Simulation summary

1. Cs$_3$BP$_2$ (C2/c): r²SCAN+rVV10 E(VB) − E(VB−1) 0.00 eV
2. CsZn4(BO3)(PO4)2 (P21/m): r2SCAN E(VB) − E(VB−1) 0.00 eV
3. Cs$_2$PbS$_2$ (P2$_1$/c): r²SCAN+rVV10 E(VB) − E(VB−1) 0.13 eV
4. rhombohedral BiK₂RbCl₆ (No. 146): r²SCAN+rVV10 E(VB) − E(VB−1) 0.60 eV
5. FrBi(SeO$_4$)$_2$ (R$\bar{3}$): r2SCAN E(VB) − E(VB−1) 0.49 eV
6. YTiNbO$_6$ (P$\bar{3}$1c): r2SCAN E(VB) − E(VB−1) 0.00 eV
7. C$_{12}$H$_{17}$FN$_2$O$_3$ (P$\bar{1}$): r²SCAN+rVV10 E(VB) − E(VB−1) 0.18 eV
8. C$_{17}$H$_{14}$O$_6$ (P$\bar{1}$): r²SCAN+rVV10 E(VB) − E(VB−1) 0.25 eV
9. Bi2CuScSe5 (Cmc21): r²SCAN+rVV10 E(VB) − E(VB−1) 0.06 eV
10. BaVO$_3$Cl (Pnma): r2SCAN E(VB) − E(VB−1) 0.00 eV
11. C7H4N2O2Se (P21): r²SCAN+rVV10 E(VB) − E(VB−1) 0.00 eV
12. Na$_3$ScAs$_2$Se$_6$ (C2/m): r2SCAN E(VB) − E(VB−1) 0.42 eV
13. O1-NiO$_2$: r²SCAN+U+rVV10 E(VB) − E(VB−1) 0.59 eV
14. half-Heusler VCoGe: r2SCAN E(VB) − E(VB−1) 0.00 eV
15. defect stannite ZnGa$_2$Se$_4$: r2SCAN E(VB) − E(VB−1) 0.00 eV
16. Sr3SmRhO6 (R-3c): r2SCAN E(VB) − E(VB−1) 0.00 eV
17. Tl$_3$(SO$_4$)F (P$\bar{4}$3m): r2SCAN E(VB) − E(VB−1) 0.53 eV
18. Fr$_2$AgCl$_5$ (I4mm): r²SCAN+rVV10 E(VB) − E(VB−1) 0.22 eV
19. NaMgInBr$_6$ (P$\bar{3}$1c): r²SCAN+rVV10 E(VB) − E(VB−1) 0.00 eV
20. Ba$_3$CaPa$_2$O$_9$ (P$\bar{3}$m1): r2SCAN E(VB) − E(VB−1) 0.09 eV
21. rhombohedral UPb₂SrS₆ (No. 146): r²SCAN+rVV10 E(VB) − E(VB−1) 0.08 eV
22. BaHf(AsO$_4$)$_2$ (P$\bar{3}$): r2SCAN E(VB) − E(VB−1) 0.00 eV
23. AsSO5 (P-1): r2SCAN E(VB) − E(VB−1) 1.35 eV
24. C$_{23}$H$_{30}$O$_9$ (P1): r²SCAN+rVV10 E(VB) − E(VB−1) 0.03 eV
25. Cs$_2$LiAcCl$_6$ (Fm$\bar{3}$m): r²SCAN+rVV10 E(VB) − E(VB−1) 0.00 eV
26. AgBiSnS4 (Imma): r²SCAN+rVV10 E(VB) − E(VB−1) 0.13 eV
27. Na$_4$PbGe$_2$Se$_6$ (C2): r²SCAN+rVV10 E(VB) − E(VB−1) 0.60 eV
28. Sr$_3$Sn$_2$ (P4$_3$2$_1$2): r2SCAN E(VB) − E(VB−1) 0.00 eV
29. Ba$_2$AgGaS$_4$ (P2$_1$/c): r²SCAN+rVV10 E(VB) − E(VB−1) 0.00 eV
30. Cs$_3$HTe (Pm$\bar{3}$m): r²SCAN+rVV10 E(VB) − E(VB−1) 0.00 eV
31. Cs$_2$ZnPo$_2$ (Ibam): r²SCAN+rVV10 E(VB) − E(VB−1) 0.00 eV
32. CsRb2VSe4 (I-42m): r²SCAN+rVV10 E(VB) − E(VB−1) 0.04 eV